Simulation summary

crystal  symmetry  case  theory  substitution energy [eV]
Hf₃Ta₂S₃Se₇  P3m1, trigonal  I(Se) center (site 4 of 7), substitution level 1/21  rVV10  0.28